Simulation summary

monoclinic La4IrSe2S (P2/m), tellurium substitutional on selenium (Te_Se) (site 2 of 2), substitution level 1/8 / r2SCAN+SOC / density of states within about 0.4 eV of the Fermi level: 0.652 states/eV per atom
monoclinic magnesium lead iodide MgPb2I6 (C2/m) / rVV10 / theoretical smallest direct gap: 2.405 eV
Pt2Te (P63/mmc), (0001) surface, 17.4 Å film / r2SCAN+SOC / density of states within about 0.2 eV of the Fermi level: 0.392 states/eV per atom
rhombohedral intermetallic Ta3V3Rh2 (R32) / r2SCAN+SOC (remark: doubtful: the average over energy may be far from the value at the Fermi level itself, and can even change the other way) / density of states within about 0.4 eV of the Fermi level: 0.800 states/eV per atom
NaScTiSnO6 (R3) / r2SCAN / lattice constant a: 5.310 Å / lattice constant c: 14.12 Å / density: 4.776 g/cm³ / mean distance to the nearest neighbour: 2.000 Å / mean distance from Ti to its 3 nearest neighbours: 1.883 Å / mean distance from Sn to its 3 nearest neighbours: 2.031 Å
tetragonal intermetallic TiIrRhIn (I-4m2), molybdenum substitutional on titanium (Mo_Ti), substitution level 1/8 / r2SCAN / substitution energy: 2.62 eV
monoclinic intermetallic Pd4AgSn(100) surface (C2/m), film thickness 16.8 Å / MS-PBEl (remark: doubtful: it includes the strain energy of another functional's geometry) / surface energy: 1.42 J/m2
antiperovskite Sr3SnO (Pm-3m), Te substituting for Sn, 1 in 8 / HSE06 (remark: doubtful: differences from other cells or methods may come from unequal k-meshes, smearings or other settings) / substitution energy: 0.02 eV